Computed values

Task: estimate the DD-PBE0 on HSE06 geometries result for the (Ca_{Al}–Sc_{Al}) defect complex in AlN (charge +1, spin 1, about Cs symmetry, nucleus: N with 4 Al at 1.86 to 1.91 Å, 2.79 Å from the atom with the most spin, mean of 2 alike).
Answer: isotropic ¹⁴N hfcc 2.13 MHz, ¹⁴N anisotropic hyperfine constant b (A∥ = a + 2b) 1.78 MHz, ¹⁴N nuclear quadrupole coupling constant -0.11 MHz and Voronoi spin population of the atom 0.061 electrons

Q: What does RPBE//rev-vdW-DF2 give for the reaction TiCpCl3* → Ti(cyclo[CCHCHCHCH])Cl3* + H* on Al-terminated γ-TiAl(110) precovered with 7.3 Cl per nm² (supercell area of 1.37 nm²) (remark: the surface itself rearranges; counts from the reactant's rearranged layer; the top may be too high, as its layer is in a higher form than the reactant's; the search may have missed a lower arrangement of the layer; may include a further rebuilding of the surface; the layer is metastable; any barrier to entering the layer is left out)?
A: The transition-state level on the energy profile, with the gas-phase reactant as zero is 2.51 eV.